Calculations on the (0001) surface of BiCoTeO6 (P-31c) (no spin) with r2SCAN yield a surface energy of 0.82 J m-2.

With r2SCAN, we obtain for triclinic VSi₂O₆ (#2) a mean atomic volume of 11.3 Å³ per atom.

With HSE06, we obtain for tetragonal CaB₂O₄ (calcium metaborate) (#82) a formation energy of -2.74 eV/atom. As measured, CaB2O4 (orthorhombic, Pbcn) has a formation enthalpy of -2031 kJ/mol.

With r2SCAN, we obtain for rhombohedral MnGa₁₅As₁₅Te (#160) a formation energy of -0.44 eV/atom.

With r2SCAN+rVV10, against HSE06's band edges, we obtain for interstitial H in Ge2TeS (P21/c) a donor energy level below the bottom of the conduction band of 0.40 eV, an acceptor ionization energy of 0.74 eV, a depth of the defect's deepest level from the nearer band edge of 0.40 eV and a formation energy of H_i⁺ at the VBM of 0.78 eV.

With r2SCAN, we obtain for Ba3(O2)4 (Pmma) a maximum magnetic moment on an individual atom of 0.34 Bohr magnetons, a saturation magnetisation μ_0M_s of 0.00 T and an energy advantage of parallel spin alignment over the best alternative arrangement of -1.3 meV per magnetic atom.

With PBEsol, we obtain for orthorhombic LaCeNiCu₂ (#63) (remark: the magnetic order is undecided) a magnetic moment of 0.03 μ_B/atom.

Calculations on monoclinic AgAuAl₂O₄ (#10) with r2SCAN yield a density of 7.93 g/cm3, an energy relative to the most stable decomposition products of -8 meV atom⁻¹ and a cohesive energy E_c of 5.26 eV/atom.

With the study of adsorption in HSE06 (starting from r2SCAN's structures), we obtain for the chalcopyrite copper aluminium disulphide(110) surface an E_ads(H) from HSE06 of 0.89 eV.

With r2SCAN, we obtain for the (111) surface of IrSn2 (Fm-3m) a workfunction of 4.45 eV.

With r2SCAN, we obtain for Pt15TcPS15 (P1) a formation energy of -0.46 eV/atom.

Calculations on hexagonal Na₂TaNbSe₂S₂ (#187) with the study of doping limits (r2SCAN, against HSE06's band edges) yield a lowest Fermi level attainable by p-type doping, referenced to the VBM of -1.56 eV and a CBM energy minus n-type Fermi-level pinning energy of 0.79 eV.

Calculations on rhombohedral BeB₄ON₄ (#160) with HSEsol yield a formation energy of -1.65 eV/atom.

Calculations on monoclinic LaTaO₄ (lanthanum orthotantalate) (#15) with r2SCAN yield a bulk modulus B of 137 GPa.

Calculations on Li47MoO23N (Pm) with r2SCAN yield a mean atomic volume of 7.9 Å³ per atom.

Calculations on triclinic Ti₇Ge₁₆O₄₅(TeO₃) (#1) with HSE06 yield a magnetic moment of 0.00 μ_B/atom.